Calculations on the gas-phase protolysis SiI2(CH3)(N(CH3)2) + HI → SiI3N(CH3)2 + CH4 with ωB97M-V//ωB97X-D3(BJ) (remark: this method missed its lab check on activation energies) yield a Δ‡H at 298 K (singlet PES, referenced to separated reactants) of 188.2 kJ/mol.